DFT results

formula  case  functional  remark  onset of the O K-edge absorption (where the cross-section reaches 0.25 Mb) [eV]  centroid of the O K-edge absorption (over 528 to 548 eV) [eV]  peak energy of the O K-edge absorption (1st of 3 peaks) [eV]  peak energy of the O K-edge absorption (2nd of 3 peaks) [eV]  peak energy of the O K-edge absorption (3rd of 3 peaks) [eV]
amorphous Ga-Zn mixed oxide with a molar Ga-to-Zn ratio of 5:1  O atom (neighbours Ga at 1.89 Å (which has 4 O), Ga at 1.93 Å (4 O), Ga at 1.94 Å (4 O); 2.22 Å from the defect) at an O vacancy (charge +2; the missing O was bonded to 3 Ga; nearest metals Ga at 2.2 Å, Ga at 2.3 Å, Ga at 2.4 Å, Ga at 2.9 Å and Ga at 3.3 Å), 1 eV broadening, energy scale calibrated to ZnO's measured peak  r²SCAN with a full core hole  such values missed their lab check; a learned potential made the glass  532.93  538.36  534.3  537.6  544.1
amorphous Ga-Zn mixed oxide with a molar Ga-to-Zn ratio of 1:1  O atom (neighbours Ga at 1.81 Å (which has 4 O), Ga at 1.84 Å (4 O), Zn at 2.11 Å (4 O); 3.52 Å from the defect) at an O vacancy (charge +2; the missing O was bonded to 2 Ga and 1 Zn; nearest metals Zn at 2.5 Å, Ga at 2.9 Å, Ga at 2.9 Å, Zn at 2.9 Å and Ga at 3.1 Å), 1 eV broadening, energy scale calibrated to ZnO's measured peak  r²SCAN with a full core hole  such values missed their lab check; a learned potential made the glass; includes a lasting rearrangement of the glass  532.24  538.54  534.5  538.0  541.5